First-principles data

bare Ru(0001), reaction Ru(tmm)(CO)3 → Ru(tmm)(CO)2* + CO* (Ru(tmm)(CO)3 = tricarbonyl(trimethylenemethane)ruthenium), 1.01 nm² cell; r²SCAN+rVV10 (remark: an unconfirmed saddle); Bader charge of the reacting C atom at the transition state: 0.72 e
α-cristobalite SiO2(101) surface with a single-silanol density of 4.9 nm⁻², reaction O-SiMe2(NMe2)* + NH2 → O-SiMe2(NMeCH2)* + NH3 (hydrogen abstraction by a radical; following O-H* + SiMe2(NMe2)2 → O-SiMe2(NMe2)* + HNMe2; the grafted Si is bonded to one O of the surface), lateral cell area of 1.63 nm²; r²SCAN+rVV10; Bader charge of the reacting C atom at the transition state: 0.29 e; Bader charge of the reacting H atom at the transition state: 0.20 e; Bader charge of the reacting N atom at the transition state: -0.87 e